Simulation summary

## a single Co adatom on Ru(0001) under 1.5% of biaxial tension
r2SCAN+rVV10 results
shortest distance to an Ru atom at the transition state of the lowest-barrier hop: 2.36 angstrom
adatom z coordinate at the saddle point of the easiest hop, with the clean surface's topmost atom at z = 0: 1.84 angstrom
Bader charge in the transition state (TS) of the easiest hop: 0.21 e
unsigned Hirshfeld spin moment of the adatom in the transition state for the easiest hop: 2.28 μ_B